Mg2AsBr (No. 122) by r2SCAN meta-GGA → K0 34 GPa
Fr2SbH (No. 107) by r2SCAN+rVV10 → K0 10 GPa
Nd2Fe3CoSi4 (No. 129) by r2SCAN meta-GGA → K0 125 GPa
Ba2NiPdNH (No. 47) by r2SCAN meta-GGA → K0 70 GPa
Hf6GaSb (No. 200) by r2SCAN meta-GGA → K0 118 GPa
SnSbTe (No. 164) by r2SCAN+rVV10 → K0 30 GPa
Sr2AlRu2VO10 (No. 5) by r2SCAN meta-GGA → K0 118 GPa
Mo4MnFe3Si4 (Pm) by r2SCAN meta-GGA → K0 203 GPa